Simulation summary

crystal & space group & theory & result \\
\hline
FeAsO4 (ferric arsenate) & I41md, no. 109 & PET-OMat-S (machine-learned potential) & single-crystal elastic constant C44 126.2 GPa; ν (Hill average) 0.128; isotropic aggregate VP 6.288 km s⁻¹; transverse wave speed cT in a polycrystalline solid 4.107 km s⁻¹; Debye temperature ΘD from the average sound velocity 624.4 K \\
Ba2SrMn2O8 & R-3m & PET-OMat-S (machine-learned potential) & single-crystal elastic constant C44 27.64 GPa; ω_max(Γ) of the simulation cell 842.4 cm⁻¹; ν (Hill average) 0.322; isotropic aggregate VP 4.667 km s⁻¹; transverse wave speed cT in a polycrystalline solid 2.394 km s⁻¹; Debye temperature ΘD from the average sound velocity 318.6 K \\
GaSnIO6 & P312 & SevenNet-l3i5 (machine-learned potential) & single-crystal elastic constant C44 31.91 GPa; ν (Hill average) 0.305; isotropic aggregate VP 4.839 km s⁻¹; transverse wave speed cT in a polycrystalline solid 2.564 km s⁻¹; Debye temperature ΘD from the average sound velocity 356.4 K \\
CaMgIn & I4/mmm, no. 139 & PET-OMat-S (machine-learned potential) & single-crystal elastic constant C44 19.76 GPa; ν (Hill average) 0.271; isotropic aggregate VP 3.956 km s⁻¹; transverse wave speed cT in a polycrystalline solid 2.219 km s⁻¹; Debye temperature ΘD from the average sound velocity 240.6 K \\
RaSnCl6 & R-3, no. 148 & PET-MAD-S 1.6 (machine-learned potential) & single-crystal elastic constant C44 12.49 GPa; ω_max(Γ) of the simulation cell 288.5 cm⁻¹; ν (Hill average) 0.272; isotropic aggregate VP 2.859 km s⁻¹; transverse wave speed cT in a polycrystalline solid 1.601 km s⁻¹; Debye temperature ΘD from the average sound velocity 175.3 K \\
BaPtZn2Ga & I4mm & PET-OMat-S (machine-learned potential) & single-crystal elastic constant C44 23.02 GPa; ν (Hill average) 0.383; isotropic aggregate VP 3.026 km s⁻¹; transverse wave speed cT in a polycrystalline solid 1.317 km s⁻¹; Debye temperature ΘD from the average sound velocity 157.5 K \\
AuInSn2 & P4/mmm, no. 123 & N12 & single-crystal elastic constant C44 20.51 GPa; ν (Hill average) 0.394; isotropic aggregate VP 2.812 km s⁻¹; transverse wave speed cT in a polycrystalline solid 1.178 km s⁻¹; Debye temperature ΘD from the average sound velocity 138.2 K \\
SrLaAuIn & F-43m & DFT-PBEsol & single-crystal elastic constant C44 24.54 GPa; free-carrier plasma energy averaged over all directions 4.377 eV; ρ × λ (directional average) 14.72 10⁻¹⁶ Ω m²; ν (Hill average) 0.347; isotropic aggregate VP 3.064 km s⁻¹; transverse wave speed cT in a polycrystalline solid 1.484 km s⁻¹ \\
Pb4MgSe5 & R-3m, no. 166 & PET-OMAD-S (machine-learned potential) & single-crystal elastic constant C44 38.31 GPa; ν (Hill average) 0.302; isotropic aggregate VP 3.240 km s⁻¹; transverse wave speed cT in a polycrystalline solid 1.727 km s⁻¹; Debye temperature ΘD from the average sound velocity 192.0 K \\
LaYGaIn & F-43m & DFT-HSE06 & single-crystal elastic constant C44 49.30 GPa; ν (Hill average) 0.280; isotropic aggregate VP 3.892 km s⁻¹; transverse wave speed cT in a polycrystalline solid 2.153 km s⁻¹; Debye temperature ΘD from the average sound velocity 238.3 K \\
Cd7Se5Te2 & R-3m & PET-MAD-S 1.6 (machine-learned potential) & single-crystal elastic constant C44 30.81 GPa; ν (Hill average) 0.294; isotropic aggregate VP 3.726 km s⁻¹; transverse wave speed cT in a polycrystalline solid 2.014 km s⁻¹; Debye temperature ΘD from the average sound velocity 230.8 K \\
MgTl2Se4 & P-42m, no. 111 & PET-OMAD-S (machine-learned potential) & single-crystal elastic constant C44 19.81 GPa; ν (Hill average) 0.285; isotropic aggregate VP 2.711 km s⁻¹; transverse wave speed cT in a polycrystalline solid 1.486 km s⁻¹; Debye temperature ΘD from the average sound velocity 161.3 K \\
HfIn2Zn & I-4m2, no. 119 & PET-OMat-S (machine-learned potential) & single-crystal elastic constant C44 40.13 GPa; ν (Hill average) 0.344; isotropic aggregate VP 3.502 km s⁻¹; transverse wave speed cT in a polycrystalline solid 1.707 km s⁻¹; Debye temperature ΘD from the average sound velocity 207.5 K \\
Hg5Zn2Se7 & I-4m2, no. 119 & PET-OMat-S (machine-learned potential) & single-crystal elastic constant C44 25.09 GPa; ν (Hill average) 0.332; isotropic aggregate VP 3.088 km s⁻¹; transverse wave speed cT in a polycrystalline solid 1.548 km s⁻¹; Debye temperature ΘD from the average sound velocity 169.0 K \\
K4ZnSb2 & R-3m & PET-OMAD-S (machine-learned potential) & single-crystal elastic constant C44 0.91 GPa; ν (Hill average) 0.389; isotropic aggregate VP 2.493 km s⁻¹; transverse wave speed cT in a polycrystalline solid 1.062 km s⁻¹; Debye temperature ΘD from the average sound velocity 103.3 K \\
MgZn2WN4 & I-42m & PET-OMat-S (machine-learned potential) & single-crystal elastic constant C44 78.02 GPa; ν (Hill average) 0.302; isotropic aggregate VP 5.740 km s⁻¹; transverse wave speed cT in a polycrystalline solid 3.055 km s⁻¹; Debye temperature ΘD from the average sound velocity 434.8 K \\
CaZnAl & P-62m & PET-MAD-S 1.6 (machine-learned potential) & single-crystal elastic constant C44 48.49 GPa; ν (Hill average) 0.233; isotropic aggregate VP 5.471 km s⁻¹; transverse wave speed cT in a polycrystalline solid 3.227 km s⁻¹; Debye temperature ΘD from the average sound velocity 385.7 K \\
Au2GaSb & R3m, no. 160 & MACE-MPA-0 (machine-learned potential) & single-crystal elastic constant C44 19.60 GPa; ν (Hill average) 0.448 \\
Cs2HgSiSe4 & I-4, no. 82 & PET-OMAD-S (machine-learned potential) & single-crystal elastic constant C44 6.48 GPa; ν (Hill average) 0.363; isotropic aggregate VP 2.464 km s⁻¹; transverse wave speed cT in a polycrystalline solid 1.141 km s⁻¹; Debye temperature ΘD from the average sound velocity 119.7 K \\
Rb2CaBr2I2 & I4/mmm, no. 139 & rev-vdW-DF2 & single-crystal elastic constant C44 1.20 GPa; ω_max(Γ) of the simulation cell 230.0 cm⁻¹; ν (Hill average) 0.356; isotropic aggregate VP 2.522 km s⁻¹; transverse wave speed cT in a polycrystalline solid 1.193 km s⁻¹; Debye temperature ΘD from the average sound velocity 115.2 K \\
Sr2Zn2GeSn & P-6m2, no. 187 & PET-OMat-S (machine-learned potential) & single-crystal elastic constant C44 28.08 GPa; ν (Hill average) 0.206; isotropic aggregate VP 3.865 km s⁻¹; transverse wave speed cT in a polycrystalline solid 2.353 km s⁻¹; Debye temperature ΘD from the average sound velocity 258.0 K \\
Fr2PI5 & I4mm, no. 107 & PET-MAD-S 1.6 (machine-learned potential) & single-crystal elastic constant C44 8.39 GPa; ω_max(Γ) of the simulation cell 316.2 cm⁻¹; ν (Hill average) 0.271; isotropic aggregate VP 2.018 km s⁻¹; transverse wave speed cT in a polycrystalline solid 1.131 km s⁻¹; Debye temperature ΘD from the average sound velocity 103.1 K \\
NaPtPO4 & I4/mcm, no. 140 & DFT-PBEsol & single-crystal elastic constant C44 15.58 GPa; ω_max(Γ) of the simulation cell 1048 cm⁻¹; ν (Hill average) 0.256; isotropic aggregate VP 3.735 km s⁻¹; transverse wave speed cT in a polycrystalline solid 2.139 km s⁻¹; Debye temperature ΘD from the average sound velocity 288.1 K \\
Ga7P2As3Sb2 & R3m, no. 160 & PET-OMAD-S+D3(BJ) (machine-learned potential) & single-crystal elastic constant C44 31.55 GPa; ν (Hill average) 0.277; calculated Vickers hardness (empirical relation) 5.349 GPa; isotropic aggregate VP 4.652 km s⁻¹; transverse wave speed cT in a polycrystalline solid 2.582 km s⁻¹; Debye temperature ΘD from the average sound velocity 302.2 K \\
Co2Al3 & I4/mmm, no. 139 & PET-OMat-S (machine-learned potential) & single-crystal elastic constant C44 122.5 GPa; ν (Hill average) 0.297; isotropic aggregate VP 6.649 km s⁻¹; transverse wave speed cT in a polycrystalline solid 3.571 km s⁻¹; Debye temperature ΘD from the average sound velocity 512.6 K \\
Ra2ZnWO6 & Fm-3m & DFT (LDA) & single-crystal elastic constant C44 91.64 GPa; ν (Hill average) 0.335; isotropic aggregate VP 4.745 km s⁻¹; transverse wave speed cT in a polycrystalline solid 2.363 km s⁻¹; Debye temperature ΘD from the average sound velocity 332.9 K \\
YMn2Cd & R3m, no. 160 & MACE-MPA-0 (machine-learned potential) & single-crystal elastic constant C44 47.64 GPa; ν (Hill average) 0.303; isotropic aggregate VP 4.205 km s⁻¹; transverse wave speed cT in a polycrystalline solid 2.237 km s⁻¹; Debye temperature ΘD from the average sound velocity 273.9 K \\
ZrPt3Si2 & P6/mmm, no. 191 & PET-OMat-S (machine-learned potential) & single-crystal elastic constant C44 28.02 GPa; ν (Hill average) 0.395; isotropic aggregate VP 4.424 km s⁻¹; transverse wave speed cT in a polycrystalline solid 1.842 km s⁻¹; Debye temperature ΘD from the average sound velocity 244.2 K \\
HfZr2VN4 & P-6m2, no. 187 & PET-MAD-S 1.6 (machine-learned potential) & single-crystal elastic constant C44 143.0 GPa; ν (Hill average) 0.218; isotropic aggregate VP 7.303 km s⁻¹; transverse wave speed cT in a polycrystalline solid 4.383 km s⁻¹; Debye temperature ΘD from the average sound velocity 649.1 K \\
Cd7HgTe8 & P3m1, no. 156 & Stillinger-Weber (force field) & single-crystal elastic constant C44 17.42 GPa; ν (Hill average) 0.304; isotropic aggregate VP 3.332 km s⁻¹; transverse wave speed cT in a polycrystalline solid 1.768 km s⁻¹; Debye temperature ΘD from the average sound velocity 181.7 K \\
La2CdCu & P4/mmm, no. 123 & PET-OMat-S (machine-learned potential) & single-crystal elastic constant C44 22.68 GPa; ν (Hill average) 0.319; isotropic aggregate VP 3.207 km s⁻¹; transverse wave speed cT in a polycrystalline solid 1.652 km s⁻¹; Debye temperature ΘD from the average sound velocity 182.7 K \\
KGaAsH & P3m1 & PET-OMAD-S (machine-learned potential) & single-crystal elastic constant C44 24.82 GPa; ν (Hill average) 0.183; isotropic aggregate VP 4.332 km s⁻¹; transverse wave speed cT in a polycrystalline solid 2.699 km s⁻¹; Debye temperature ΘD from the average sound velocity 320.7 K \\